DFT results

BaB₂S₄ (space group P4/nbm) by DFT-r2SCAN → magnetic moment 0.00 Bohr magnetons per atom
Ca₂PCl (space group R3̄m) by r²SCAN+rVV10 → magnetic moment 0.00 Bohr magnetons per atom
Cu9P4 (space group Pm-3m) by DFT-r2SCAN → magnetic moment 0.00 Bohr magnetons per atom
Li₂TmTl₅ (space group P4/mmm) by DFT-r2SCAN (remark: 4f moments left out) → magnetic moment 0.00 Bohr magnetons per atom
Pd₂HgTl (space group Fm3̄m) by DFT-r2SCAN → magnetic moment 0.00 Bohr magnetons per atom
ordered Ba₀.₅Sr₀.₅In₂P₂ (space group P3̄m1) by DFT-r2SCAN → magnetic moment 0.00 Bohr magnetons per atom
Tl₂SnAs₂Se₆ (space group P3̄) by r²SCAN+rVV10 → magnetic moment 0.00 Bohr magnetons per atom
LiTcAl₂ (space group Fm3̄m) by DFT-r2SCAN → magnetic moment 0.00 Bohr magnetons per atom
SrOsRhP₂ (space group P3₂21) by DFT-r2SCAN → magnetic moment 0.00 Bohr magnetons per atom
Ba₃Ir₄Pb₄ (space group I4̄3m) by DFT-PBEsol → magnetic moment 0.00 Bohr magnetons per atom
tetragonal lead bismuth niobate by DFT-r2SCAN → magnetic moment 0.00 Bohr magnetons per atom
WMo2B2 (space group P4/mbm) by DFT-r2SCAN → magnetic moment 0.00 Bohr magnetons per atom
CsCuSe (space group Cmcm) by DFT-r2SCAN → magnetic moment 0.00 Bohr magnetons per atom
Ag₂IF·H₂O (space group P2₁) by r²SCAN+rVV10 → magnetic moment 0.00 Bohr magnetons per atom
LiCu2Zn (space group Fm-3m) by DFT-PBEsol → magnetic moment 0.00 Bohr magnetons per atom
ordered TlI₁.₅Br₀.₅ (space group I4mm) by r²SCAN+rVV10 → magnetic moment 0.00 Bohr magnetons per atom